Computed values

Calculations on Sr6RhGa2 (space group P-62m, hexagonal) with r²SCAN yield a plasma frequency of 1.92 eV, a Fermi velocity v_F (rms) of 3.58 ×10⁵ m/s, a figure of merit ρ_0λ of 55.4 ×10⁻¹⁶ Ω m², a smallest intraband plasma frequency of 1.35 eV, a largest intraband plasma frequency of 2.73 eV and an electrical resistivity times electron mean free path (ρ·λ) for transport along the best axis of 34.3 ×10⁻¹⁶ Ω m².
Calculations on HfNiRhZn (space group F-43m, cubic) with r²SCAN yield a plasma frequency of 5.29 eV, a Fermi velocity v_F (rms) of 5.01 ×10⁵ m/s and a figure of merit ρ_0λ of 9.31 ×10⁻¹⁶ Ω m².
Calculations on Zr8C5N3 (space group R-3m, rhombohedral) with r²SCAN yield a plasma frequency of 5.70 eV, a Fermi velocity v_F (rms) of 8.72 ×10⁵ m/s, a figure of merit ρ_0λ of 13.3 ×10⁻¹⁶ Ω m², a smallest intraband plasma frequency of 5.64 eV, a largest intraband plasma frequency of 5.73 eV and an electrical resistivity times electron mean free path (ρ·λ) for transport along the best axis of 13.2 ×10⁻¹⁶ Ω m².
With r²SCAN, we obtain for TiCu4Zn (space group Pmmm, orthorhombic) a plasma frequency of 5.57 eV, a Fermi velocity v_F (rms) of 5.66 ×10⁵ m/s, a figure of merit ρ_0λ of 9.34 ×10⁻¹⁶ Ω m², a smallest intraband plasma frequency of 4.69 eV, a largest intraband plasma frequency of 6.37 eV and an electrical resistivity times electron mean free path (ρ·λ) for transport along the best axis of 6.91 ×10⁻¹⁶ Ω m².